When perovskite SrHfO3 with 6 Ca for Sr in 8 formula units (one quasi-random cell, stress-free) is calculated with DFT (PBEsol) (remark: not checked against measurements), the energy of formation from the perovskites, 0.25 SrHfO₃ + 0.75 CaHfO₃ is 35.4 meV per formula unit.